Simulation summary

RbK2Ag3As2(0001) surface (R-3m, no. 166) by r²SCAN+rVV10 -> surface energy per unit area 0.38 J m-2